{"formula": "Ta2W3S8Se2", "sg": "Cm", "case": "2D sheet, thickness 1 layer", "xc": "rVV10", "VBM depth below vacuum [eV]": 5.79}
{"formula": "Fe6Ga2Al(100) surface", "sg": "C2/m", "case": "film thickness 7.9 Å", "xc": "DFT (r2SCAN)", "remark": "doubtful: the cells may differ in a second way, such as a distortion that only some of them made, so their differences needn't come from the stated change", "work function φ [eV]": 3.79}
{"formula": "Fe2Co3(10-11) surface", "sg": "R-3m", "case": "film thickness 8.5 Å", "xc": "DFT-PBEsol", "remark": "not the ground state", "N(E) within ~0.2 eV of EF [states/eV per atom]": 1.097, "spin polarization P close to the Fermi level [%]": -55.07, "largest local magnetic moment (spin contribution) [Bohr magnetons]": 2.741}
{"formula": "La2Rh3CuGa4", "sg": "P-4m2", "case": "Sn_Ga center (site 2 of 3), 1 in every 16 substituted", "xc": "hybrid DFT (HSE06)", "N(E) within ~0.4 eV of EF [states/eV per atom]": 0.552}